{"compound": "BGe₅N₈", "space_group": "Cc, #9", "system": "middle pair", "method": "r2SCAN+D3(BJ)-ATM", "net spin moment of the cell [μB]": 2, "largest spin moment on one atom [μB]": 0.253}
{"compound": "silver tetracyanoborate", "space_group": "P4̄3m, #215", "system": "Cl-for-C substitution (Cl_C), 1 out of 12", "method": "rMGGAC", "net spin moment of the cell [μB]": 1, "largest spin moment on one atom [μB]": 0.644}
{"compound": "Ga₆AlN₇", "space_group": "Cm, #8", "system": "neutral Ga vacancy (V_Ga) (site 3 of 6), 28-atom supercell", "method": "GGA-PBEsol", "net spin moment of the cell [μB]": 3, "largest spin moment on one atom [μB]": 0.506}
{"compound": "Ti₂GeO₆", "space_group": "C2/c, #15", "system": "Fe-for-Ge substitution (Fe_Ge), 1 out of 4", "method": "GGA-PBEsol", "net spin moment of the cell [μB]": 4, "largest spin moment on one atom [μB]": 2.754}
{"compound": "PbVAsO₆", "space_group": "P312, #149", "system": "neutral O vacancy (Vac_O), 27-atom supercell", "method": "LDA+U", "net spin moment of the cell [μB]": 1.998, "largest spin moment on one atom [μB]": 0.964}
{"compound": "Cd2SnO4", "space_group": "Pbam", "system": "Rh substituting for Cd, 1 in 8", "method": "r²SCAN", "net spin moment of the cell [μB]": 3, "largest spin moment on one atom [μB]": 2.210}
{"compound": "La₄Ti₃O₁₂", "space_group": "R3̄, #148", "system": "Au-for-Ti substitution (Au_Ti) (site 1 of 2), 1 out of 6", "method": "r²SCAN", "net spin moment of the cell [μB]": 1, "largest spin moment on one atom [μB]": 0.354}
{"compound": "chalcopyrite copper aluminum ditelluride", "system": "Ru-for-Cu substitution (Ru_Cu), 1 out of 8", "method": "r²SCAN", "net spin moment of the cell [μB]": 2.998, "largest spin moment on one atom [μB]": 1.987}
{"compound": "orthorhombic potassium niobate", "system": "N-for-O substitution (N_O) (5-fold site), 1 out of 24", "method": "r2SCAN+D3(BJ)-ATM", "net spin moment of the cell [μB]": 1, "largest spin moment on one atom [μB]": 0.669}
{"compound": "trirutile-type nickel tantalate", "system": "In-for-Ta substitution (In_Ta), 1 out of 8", "method": "r2SCAN+rVV10", "net spin moment of the cell [μB]": 6, "largest spin moment on one atom [μB]": 1.663}
{"compound": "Cs₂AgNbSe₄", "space_group": "Fddd, #70", "system": "W-for-Nb substitution (W_Nb), 1 out of 4", "method": "LDA", "net spin moment of the cell [μB]": 1, "largest spin moment on one atom [μB]": 0.648}
{"compound": "L12 NbRu3", "space_group": "Pm-3m", "system": "Cr substituting for Ru, 1 in 24", "method": "GGA-PBEsol", "remark": "doubtful", "net spin moment of the cell [μB]": 1.514}